C15H14O3 (Pc) was studied in r2SCAN+rVV10, where its B/G ratio equals 2.38, its longitudinal sound velocity equals 4.01 km s⁻¹, its transverse acoustic velocity equals 2.08 km s⁻¹, its mean sound velocity v_m equals 2.33 km s⁻¹, its Θ_D equals 336 K and its κ_L,min equals 1.1 W/m·K. C14 TiCr2 (No. 194) was studied in DFT (r2SCAN), where its CIELAB lightness equals 82, its CIELAB a* equals 0.00, its b* equals 1 and its metric chroma C*_ab equals 1. Within DFT (r2SCAN), Hf2Pd3 (C2/m) is found to have a number of electrons in occupied 5d states per Hf atom of 2.9, a mean energy of the filled hafnium 5d states measured from the Fermi level of -2.63 eV, a number of electrons in occupied 4d states per Pd atom of 9.2 and a mean energy of the filled palladium 4d states measured from the Fermi level of -3.64 eV. Within r2SCAN+rVV10, rhombohedral AgInSn2Br6 (No. 146) is found to have an energy above hull (E_hull) of 101 meV per atom, a cohesive energy (E_coh) of 2.84 eV/atom, a density of 4.72 g/cm³ and an energy of formation including the spin-orbit interaction of -0.667 eV/atom. Within DFT (r2SCAN), rhombohedral Sc2Rh2Zn15 (No. 166) is found to have an unscreened intraband plasma energy of 3.43 eV, an unscreened plasma energy (minimum over polarisation directions) of 3.13 eV, a lowest bulk plasmon energy of 13.31 eV, a plasmonic FOM (−Re ε/Im ε) at 633 nm of 0.55, a solar energy absorption of an opaque layer of 32 % and a daylight transmittance of a 10 nm film of 28 %. monoclinic CrSbSe (No. 14) was studied in DFT (r2SCAN), where its electric field gradient (EFG) V_zz at chromium nuclei equals 0.77 ×10²¹ V/m², its EFG asymmetry parameter η at the Cr site equals 0.50, its Cr quadrupolar coupling constant C_Q (absolute value) equals 2.80 MHz, its highest Cr NQR frequency equals 1.46 MHz, its electric field gradient (EFG) V_zz at antimony nuclei equals 53.9 ×10²¹ V/m² and its EFG asymmetry parameter η at the Sb site equals 0.15. Within DFT (r2SCAN), monoclinic VNi4Ir (No. 12) is found to have a V 3d partial density of states at the Fermi level per eV per V atom of 1.06, a Ni 3d partial density of states at the Fermi level per eV per Ni atom of 0.69 and an Ir 5d partial density of states at the Fermi level per eV per Ir atom of 0.90. TlUSe3 (C2/m) was studied in r2SCAN+rVV10, where its calculated minimum vertical gap between the valence and conduction bands equals 0.43 eV and its calculated E_g (with SOC) equals 0.10 eV. Within DFT (r2SCAN), orthorhombic YMg6Ni6 (No. 71) is found to have a volume per atom of 15.2 Å^3/atom. hexagonal Ti4C2BiAs (No. 187) was studied in DFT (r2SCAN), where its hyperbolic spectral bandwidth Δ(ħω) equals 0.00 eV and its interband ε_2 averaged over 800–2500 nm equals 42. Within DFT (r2SCAN), orthorhombic La5Pd (No. 65) is found to have a first-neighbor distance r(La–Pd) of 2.96 Å and a NN La–La separation of 3.66 Å. Within r2SCAN shifted to the HSE06 gap, monoclinic Li2AuNpO6 (No. 12) is found to have a calculated energy difference ΔE (absorption onset minus band gap) of 0.26 eV, a lowest photon energy with direct absorption coefficient α_dir ≥ 10 μm⁻¹ of 3.43 eV, an optical absorption coefficient for vertical transitions at a wavelength of 589 nm of 0.00 per μm and a maximum theoretical PV efficiency for a 0.5-micrometer-thick absorber (direct absorption only) of 14.6 %. K7Nb(SO4)6 (R-3) was studied in DFT (r2SCAN), where its electric field gradient (EFG) V_zz at niobium nuclei equals -2.00 ×10²¹ V/m², its EFG asymmetry parameter η at the Nb site equals 0.00, its Nb quadrupolar coupling constant C_Q (absolute value) equals 15.5 MHz, its highest Nb NQR frequency equals 2.58 MHz, its electric field gradient (EFG) V_zz at sulfur nuclei equals 6.08 ×10²¹ V/m² and its EFG asymmetry parameter η at the S site equals 0.10. Within DFT (r2SCAN), orthorhombic ScRuZn (No. 74) is found to have a number of electrons in occupied 3d states per Sc atom of 1.9, a mean energy of the filled scandium 3d states measured from the Fermi level of -1.93 eV, a number of electrons in occupied 4d states per Ru atom of 7.6, a mean energy of the filled ruthenium 4d states measured from the Fermi level of -2.32 eV, a number of electrons in occupied 3d states per Zn atom of 9.9 and a mean energy of the filled zinc 3d states measured from the Fermi level of -7.38 eV. RhAgZn6 (Pmm2) was studied in DFT (r2SCAN), where its interband ε_2 at 3 eV equals 18 and its interband ε_2 at 5 eV equals 6.3. Within DFT (r2SCAN), tetragonal Mg2Rh4AlGe (No. 123) is found to have a plasma frequency of 4.68 eV, a v_F,rms of 7.82 ×10⁵ m/s, a product of resistivity and mean free path of 19.8 ×10⁻¹⁶ Ω m², a minimum plasma energy ħω_p of 4.46 eV, a ħω_p (max) of 4.78 eV and a ρλ along the most favorable axis of 19.1 ×10⁻¹⁶ Ω m². tetragonal HfTiRh4Zn2 (No. 123) was studied in DFT (r2SCAN), where its average Hf Bader charge equals 1.73 e, its average Ti Bader charge equals 1.55 e, its average Rh Bader charge equals -0.95 e and its average Zn Bader charge equals 0.27 e. Within r2SCAN+U, monoclinic KCoFe(PO4)2 (No. 14) is found to have a depth of the other spin channel's band edge below the valence band maximum of 0.31 eV and an energy of the other spin channel's band edge above the conduction band minimum of 1.38 eV. monoclinic RbKRuO4 (No. 11) was studied in r2SCAN shifted to the HSE06 gap, where its refractive index at 589 nm for light polarized at 6° to b equals 1.83, its principal refractive index at 589 nm (axis inclined 4° to c) equals 1.86 and its n(589 nm) nearly ⊥ bc equals 1.88. Within DFT (r2SCAN), tetragonal La3Zn (No. 123) is found to have a bulk modulus B_0 of 34 GPa. Within DFT (r2SCAN), rhombohedral V2MoCr (No. 166) is found to have a formation energy from the elements of -0.02 eV/atom. Within DFT (r2SCAN), tetragonal La2MgZn4Ga3 (No. 115) is found to have a CIELAB lightness of 79, a CIELAB a* of 1, a b* of -1 and a metric chroma C*_ab of 1. Within r2SCAN+U, orthorhombic SrNiPdO4 (No. 74) is found to have an effective mass of electrons of 0.92 m_0. tetragonal Pd2HfIn (No. 123) was studied in DFT (r2SCAN), where its electric field gradient (EFG) V_zz at palladium nuclei equals -7.35 ×10²¹ V/m², its EFG asymmetry parameter η at the Pd site equals 0.00, its Pd quadrupolar coupling constant C_Q (absolute value) equals 117 MHz, its highest Pd NQR frequency equals 35.2 MHz, its electric field gradient (EFG) V_zz at hafnium nuclei equals 7.63 ×10²¹ V/m² and its EFG asymmetry parameter η at the Hf site equals 0.00. triclinic C9H6AuClN3PS3 (No. 2) was studied in r2SCAN+rVV10 shifted to the HSE06 gap, where its long-wavelength refractive index equals 1.95, its ε_∞ equals 3.81, its n at 589 nm equals 2.01, its birefringence Δn at long wavelengths equals 0.250, its birefringence (λ = 589 nm) equals 0.265 and its Abbe number equals 21. Within DFT (r2SCAN), trigonal V4Al2CN (No. 164) is found to have a CIELAB lightness of 74, a CIELAB a* of -5, a b* of -3 and a metric chroma C*_ab of 6. Within DFT (r2SCAN), orthorhombic Ca2FeB10 (No. 55) is found to have a NN B–B separation of 1.68 Å, a first-neighbor distance r(Fe–B) of 2.10 Å and a first-neighbor distance r(Ca–B) of 2.88 Å. orthorhombic Ca2YGa4 (No. 71) was studied in DFT (r2SCAN), where its volume-specific absorption cross-section σ_abs/V of a small sphere in H₂O (400–700 nm) equals 19 μm²/μm³ and its volume-specific absorption cross-section σ_abs/V of a small sphere in H₂O (700–1350 nm) equals 6.8 μm²/μm³. Within DFT (r2SCAN), monoclinic Ba2Ge2Si (No. 12) is found to have a calculated band gap of 0.00 eV. Within DFT (r2SCAN), Y2Sc2Sn2N (I4/mmm) is found to have an interband ε_2 at 0.5 eV of 25, an interband ε_2 at 0.75 eV of 22, an interband ε_2 at 1 eV of 19, an interband ε_2 at 1.25 eV of 16, an interband ε_2 at 1.5 eV of 15 and an interband ε_2 at 2 eV of 16. Within r2SCAN+rVV10, monoclinic C16H10CrO6S (No. 11) is found to have a first-neighbor distance r(H–C) of 1.08 Å, a first-neighbor distance r(C–O) of 1.15 Å, a NN C–C separation of 1.38 Å, a first-neighbor distance r(C–S) of 1.72 Å and a first-neighbor distance r(Cr–C) of 1.85 Å. triclinic C13H14N4O5 (No. 2) was studied in r2SCAN+rVV10, where its number of electrons in occupied 2p states per N atom equals 2.6 and its normalized first moment of the occupied N 2p projected density of states about the VBM equals -6.63 eV.